{"compound": "unimolecular decomposition SnOCl2⁻ → O⁻ + SnCl2 in vacuum", "method": "ωB97M-V//ωB97X-D3(BJ)", "remark": "not checked against measurements", "dissociation energy at 0 K [eV]": 3.79}
{"compound": "reaction SO2Br⁺(g, rearranged) → SOBr(g) + O⁺(g)", "method": "ωB97M-V//ωB97X-D3(BJ)", "remark": "not checked against measurements", "dissociation energy at 0 K [eV]": 7.86}
{"compound": "gas-phase dissociation TiCp(OMe)3⁺ → TiCp(OMe)2⁺ + OCH3", "method": "ωB97M-V//ωB97X-D3(BJ)", "remark": "not checked against measurements", "dissociation energy at 0 K [eV]": 1.91}
{"compound": "gas-phase dissociation BF3(thf)⁺ (in loosely held pieces) → BF3 + THF⁺", "system": "thf: tetrahydrofuran", "method": "ωB97M-V//ωB97X-D3(BJ)", "remark": "not checked against measurements", "dissociation energy at 0 K [eV]": 0.17}
{"compound": "unimolecular decomposition SiHCl2⁻ → Cl⁻ + SiHCl in vacuum", "method": "ωB97M-V//ωB97X-D3(BJ)", "remark": "not checked against measurements", "dissociation energy at 0 K [eV]": 2.09}
{"compound": "gas-phase fragmentation of the SiH2Cl⁻ anion to SiH2⁻ and atomic chlorine", "method": "ωB97M-V//ωB97X-D3(BJ)", "remark": "not checked against measurements", "dissociation energy at 0 K [eV]": 4.55}
{"compound": "reaction AsFCl2⁺(g) → AsFCl(g) + Cl⁺(g)", "method": "ωB97M-V//ωB97X-D3(BJ)", "remark": "not checked against measurements", "dissociation energy at 0 K [eV]": 5.46}
{"compound": "the gas-phase dissociation Zn(NH2)⁻ → Zn + NH2⁻", "method": "ωB97M-V//ωB97X-D3(BJ)", "remark": "not checked against measurements", "dissociation energy at 0 K [eV]": 1.55}
{"compound": "gas-phase dissociation AlH3(NEtMe2)⁺ → AlH3 + NEtMe2⁺", "method": "ωB97M-V//ωB97X-D3(BJ)", "remark": "not checked against measurements", "dissociation energy at 0 K [eV]": 0.46}
{"compound": "the gas-phase dissociation Si(NH2)(OMe)⁻ → Si(NH2)⁻ + OCH3", "method": "ωB97M-V//ωB97X-D3(BJ)", "remark": "not checked against measurements; a ground state's spin is unsure; more diffuse functions might bind the anion more; the ion is at best metastable", "dissociation energy at 0 K [eV]": 4.09}
{"compound": "reaction AlCl2(PH3)⁺(g) → AlCl(PH3)(g) + Cl⁺(g)", "method": "ωB97M-V//ωB97X-D3(BJ)", "remark": "not checked against measurements", "dissociation energy at 0 K [eV]": 10.02}
{"compound": "gas-phase dissociation ZrMeF⁻ → ZrF⁻ + CH3", "method": "ωB97M-V//ωB97X-D3(BJ)", "remark": "not checked against measurements", "dissociation energy at 0 K [eV]": 3.00}
{"compound": "gas-phase dissociation nHexNH2⁺ → CH3CH2CH2CH2CH2CHNH2 + H⁺", "system": "parent molecule: hexylamine", "method": "ωB97M-V//ωB97X-D3(BJ)", "remark": "not checked against measurements", "dissociation energy at 0 K [eV]": 8.80}
{"compound": "the gas-phase dissociation W(NH2)3⁻ → W(NH2)2⁻ + NH2", "method": "ωB97M-V//ωB97X-D3(BJ)", "remark": "not checked against measurements", "dissociation energy at 0 K [eV]": 3.67}
{"compound": "gas-phase fragmentation of the IrH2Cl⁻ anion to IrH2⁻ and atomic chlorine", "method": "ωB97M-V//ωB97X-D3(BJ)", "remark": "not checked against measurements; unsure, as CCSD(T) disagrees; a ground state's spin is unsure", "dissociation energy at 0 K [eV]": 5.24}
{"compound": "gas-phase fragmentation of the BFBr2⁻ anion to BFBr⁻ and atomic bromine", "method": "ωB97M-V//ωB97X-D3(BJ)", "remark": "not checked against measurements", "dissociation energy at 0 K [eV]": 2.97}